Computed values

With r2SCAN+rVV10, we obtain for Pd2Se3S (C2/m) a second-order elastic constant C11 of 82.2 GPa, a second-order elastic constant C12 of 31.5 GPa, a second-order elastic constant C13 of 52.8 GPa, a second-order elastic constant C22 of 156 GPa, a second-order elastic constant C23 of 65.5 GPa and a second-order elastic constant C33 of 98.5 GPa.